Calculated properties

## substitutional N on an O site near the amorphous HfO$_{2}$/amorphous InGa$_{3}$Zn$_{2}$O$_{8}$ interface, 0.1 Å into the amorphous InGa3Zn2O8 from interface 1, at a site bonded to 2 Hf + 1 In, Fermi level at the VBM of amorphous InGa3Zn2O8, against N2 molecules and O2 molecules
HISS results
remark: one site in one model; includes a wider rearrangement of the stack; not converged with the cell's size; not checked against measurements
formation energy (charge +5): -11.29 eV
formation energy (charge +4): -8.97 eV
formation energy (charge +3): -5.91 eV
formation energy (charge +2): -2.43 eV
formation energy (charge -1): 7.79 eV